{"formula": "4H-silicon carbide", "case": "magnesium incorporated on the silicon sublattice next to an oxygen interstitial defect, 4H polytype, charge -1, spin 1/2, on the quasi-cubic site of Si, about Cs symmetry, nucleus: Si with 1 O at 1.63 Å and 3 C at 1.84 to 1.85 Å, 2.63 Å from the atom with the most spin", "xc": "HSE", "remark": "the isotropic part lacks core polarization", "isotropic ²⁹Si hyperfine coupling a [MHz]": -57.0, "axial ²⁹Si hyperfine coupling b (A∥ = a + 2b) [MHz]": -4.23}